Simulation summary

At the r2SCAN+rVV10 level, CuAlP₄ in P4₁ shows an enthalpy of formation of -0.32 eV atom⁻¹.
According to DFT-r2SCAN, ordered Sn₀.₁₂₅Ge₀.₅Si₀.₃₇₅ in P-43m has a volume per atom of 23.0 A^3/atom.
According to DFT-r2SCAN, stannite Cu₂HgGeTe₄ in I-42m has a G of 23 GPa and a Young's modulus of 59 GPa.
At the HSEsol level, YCu₂ScTe₄ in P2/m (NSP calculation) shows a calculated smallest direct gap of 1.16 eV and a mass per unit volume of 6.02 g cm⁻³.
According to DFT-r2SCAN, Sc₂O₂Te in I4/mmm has a mass per unit volume of 5.11 g cm⁻³, an E_hull (compound itself excluded from the hull) of 47 meV atom⁻¹ and an energy of cohesion of 6.21 eV atom⁻¹.
According to DFT-r2SCAN, Ga₅Al₃SiO₁₄ in Cm has a G of 99 GPa and a Young's modulus of 253 GPa.
At the the study of doping limits (r2SCAN, against HSE06's band edges) level, ZrIrSb in F-43m shows a p-type Fermi level limit above Ev of -0.47 eV and an n-type Fermi-level pinning position below the conduction band edge of 0.09 eV.
According to r2SCAN+U, KCu2ScAl2Si2O12 in P-1 has a mass per unit volume of 3.40 g cm⁻³ and an E_hull (compound itself excluded from the hull) of 74 meV atom⁻¹.